First-principles data

At the optPBE-vdW level, Ni5Pt5Co2 (space group C2/m) shows a density of states within about 0.4 eV of the Fermi level of 1.343 states/eV per atom, a spin polarisation near the Fermi level of -38.85 % and a largest spin moment on one atom of 1.855 μB.

At the HSE06 level, the point defect Ni_{Mg}^{0} (14-fold site) in In2Ni2Mg3 (space group R-3m) (28-atom cell, from the pure elements) (remark: doubtful: it includes the strain energy of another functional's geometry) shows a formation energy of 0.20 eV.

According to HSE06, a (110)-oriented IrTaHf2 surface (space group P4/mmm) (4.6 Å film) has a density of states within about 0.2 eV of the Fermi level of 0.572 states/eV per atom.

At the r2SCAN+SOC level, a (110)-oriented Au8Ge surface (space group I4/mmm) (12.3 Å film) shows a work function of 4.96 eV.